Formula & System & Method & Remark & Result \\
\hline
bare copper(111) & inhibitor layer of butylphosphonic acid (bound by BuPO3H2 → PC4H10O3* + ½ H2), 1.48 nm² cell & optB88-vdW//r2SCAN+rVV10 & r2SCAN+rVV10 missed its lab check on layers' densities and losses & incremental reaction energy per molecule from 4 to 4.7 molecules per nm² -1.91 eV; incremental reaction energy per molecule from 4.7 to 5.4 molecules per nm² -0.60 eV; incremental reaction energy per molecule from 5.4 to 6.1 molecules per nm² 0.79 eV \\
hydroxylated ZrO2(-111) in the monoclinic phase, with 4.5 bridging OH/nm² & inhibitor layer of 3-hexyne (bound by hexyne + H* → C6H11*), 1.33 nm² cell & rev-vdW-DF2//r2SCAN+rVV10 & r2SCAN+rVV10 missed its lab check on layers' densities and losses; sensitive to the site; this layer may not form & incremental reaction energy per molecule from 0 to 0.8 molecules per nm² -1.78 eV; incremental reaction energy per molecule from 0.8 to 1.5 molecules per nm² -1.89 eV; incremental reaction energy per molecule from 1.5 to 2.3 molecules per nm² -1.71 eV; incremental reaction energy per molecule from 2.3 to 3 molecules per nm² -1.75 eV; incremental reaction energy per molecule from 3 to 3.8 molecules per nm² -0.89 eV \\